{"compound": "InAg₂", "space_group": "I4₁/amd", "system": "(101) surface plane, 8.2 Å film", "method": "DFT (PBEsol)", "work function φ [eV]": 4.33}
{"compound": "IrTi", "space_group": "Cmcm", "system": "(010) surface plane, 12.2 Å film", "method": "HSE06 hybrid DFT", "work function φ [eV]": 4.54}
{"compound": "Al₅TaTi₄", "space_group": "P4/mmm", "system": "(110) surface plane, 4.0 Å film", "method": "r²SCAN+SOC", "work function φ [eV]": 4.03}
{"compound": "Sc3GeN", "space_group": "P4/mbm", "system": "(100) surface, 6.1 Å film", "method": "r2SCAN meta-GGA", "work function φ [eV]": 2.77}
{"compound": "Cu3Au-type Mn₃Sb", "system": "(111) surface plane, 8.7 Å film", "method": "r²SCAN+rVV10", "work function φ [eV]": 4.08}
{"compound": "VK₂Br₆", "space_group": "Fm3̄m", "system": "(111) surface plane, 17.6 Å film", "method": "r²SCAN+D3(BJ)-ATM", "remark": "doubtful: the run may have ended in a false, metastable or unconverged electronic or spin state", "work function φ [eV]": 5.98}
{"compound": "Ni₂SeS₃", "system": "phosphorus dopant on a selenium site in a sheet, 1 in 6", "method": "GAM", "work function φ [eV]": 5.50}
{"compound": "ZnIr₄Nb₃", "space_group": "P4/mmm", "system": "(110) surface plane, 6.1 Å film", "method": "r2SCAN meta-GGA", "work function φ [eV]": 4.63}